## cubic Rh (No. 225), O atoms dispersed at random in the lattice interstices, 2.9 defects per 100 lattice sites
LDA on PBEsol geometries results
electronic density of states at the Fermi energy, N(E_F): 1.3 states/(eV atom)